Simulation summary

Formula, System, Theory, Remark, Result
amorphous gallium-zinc oxide (1:1 Ga:Zn), "O atom (bonded to 2 Ga and 1 Zn; 2.83 Å from the defect) at an O vacancy holding two H (charge +2; as one H on metal and a hydroxyl; the missing O was bonded to 2 Ga and 1 Zn; nearest metals Ga at 1.9 Å, Ga at 1.9 Å, Ga at 3.5 Å, Zn at 3.8 Å and Ga at 3.8 Å)", LAK on r2SCAN geometries, "such values missed their lab check; a learned potential made the glass; includes a lasting rearrangement of the glass; the sign means little, as η is near 1", ¹⁷O quadrupole coupling constant (C_Q) -4.58 MHz
"amorphous multicomponent oxide with In, Ga and Zn cations in a mole ratio of 2:1:1", "O atom (bonded to 3 In; 3.59 Å from the defect) at two interstitial H from a split H2 (charge 0; as one H on metal and a hydroxyl; the metals nearest to either H are In at 1.7 Å, Zn at 2.5 Å, Ga at 2.6 Å, In at 2.6 Å and Ga at 3.0 Å)", HSE06 on r2SCAN geometries, such values missed their lab check; a learned potential made the glass; the structure isn't a minimum in HSE06, ¹⁷O quadrupole coupling constant (C_Q) 5.04 MHz
amorphous indium-gallium oxide (1:2 In:Ga), "O atom (bonded to 2 In and 1 Ga; 3.27 Å from the defect) at an O vacancy (charge 0; the missing O was bonded to 1 In and 2 Ga; nearest metals Ga at 1.7 Å, In at 1.8 Å, Ga at 2.4 Å, Ga at 3.4 Å and Ga at 3.4 Å)", LAK on r2SCAN geometries, such values missed their lab check; a learned potential made the glass; it may ionize in a larger cell, ¹⁷O quadrupole coupling constant (C_Q) 4.43 MHz
amorphous indium-zinc oxide (2:1 In:Zn), "O atom (bonded to 4 In; 3.06 Å from the defect) at an O vacancy holding two H (charge 0; as two H on metals; the missing O was bonded to 3 In and 1 Zn; nearest metals In at 2.0 Å, In at 2.1 Å, In at 2.4 Å, Zn at 2.7 Å and In at 3.3 Å)", LAK on r2SCAN geometries, "such values missed their lab check; a learned potential made the glass; the sign means little, as η is near 1", ¹⁷O quadrupole coupling constant (C_Q) -0.95 MHz
amorphous indium-zinc oxide (1:1 In:Zn), "O atom (bonded to 1 In and 3 Zn; 3.75 Å from the defect) at an O vacancy holding one H (charge +1; as H on metal; the missing O was bonded to 1 In and 3 Zn; nearest metals Zn at 2.0 Å, In at 2.2 Å, Zn at 2.3 Å, In at 3.0 Å and Zn at 3.1 Å)", HSE06 on r2SCAN geometries, such values missed their lab check; a learned potential made the glass; includes a lasting rearrangement of the glass, ¹⁷O quadrupole coupling constant (C_Q) 2.10 MHz
amorphous indium-zinc oxide (1:3 In:Zn), "O atom (bonded to 1 In and 3 Zn at 1.98 to 2.27 Å), defect-free, quenched sample 5", DFT-r2SCAN, such values missed their lab check; a learned potential made the glass, ¹⁷O quadrupole coupling constant (C_Q) -2.23 MHz; asymmetry ηQ of the quadrupole coupling tensor 0.17
InGaZnO4 with an amorphous structure, "O atom (bonded to 2 Ga and 1 Zn; 3.25 Å from the defect) at an O vacancy with one H 2.2 Å away (charge -1; as H on metal; the missing O was bonded to 1 Ga and 2 Zn; the metals nearest to the vacant site are Zn at 1.6 Å, Ga at 1.7 Å, Zn at 1.7 Å, Zn at 2.7 Å and Zn at 3.3 Å)", HSE06 on r2SCAN geometries, "such values missed their lab check; a learned potential made the glass; it may ionize in a larger cell; metals trap two of the electrons, and in HSE06 such forms are almost never as stable as charge +1", ¹⁷O quadrupole coupling constant (C_Q) 4.91 MHz
amorphous In-Ga-Zn oxide (In:Ga:Zn = 2:1:2), "O atom (bonded to 3 In and 1 Zn; 3.78 Å from the defect) at an O vacancy with one H 2.2 Å away (charge -1; as H on metal; the missing O was bonded to 1 In and 3 Zn; the metals nearest to the vacant site are Zn at 1.5 Å, In at 1.9 Å, Zn at 2.4 Å, Zn at 2.5 Å and Zn at 3.7 Å)", HSE06 on r2SCAN geometries, "such values missed their lab check; a learned potential made the glass; metals trap two of the electrons, and in HSE06 such forms are almost never as stable as charge +1", ¹⁷O quadrupole coupling constant (C_Q) -3.10 MHz